Task: estimate the DFT (r2SCAN) result for Gd6CoTe2 (space group P-62m).
Answer: bulk modulus 56 GPa